Simulation summary

formula & symmetry & case & theory & remark & Fermi-surface average of v$_F$ [10⁵ m/s] \\
\hline
RhPt$_3$ & P4/mmm & - & LDA & doubtful & 3.281 \\
In$_2$NAs & P3m1 & biaxially strained by +3% in the (10$\bar{1}$0) plane & LDA & doubtful & 3.526 \\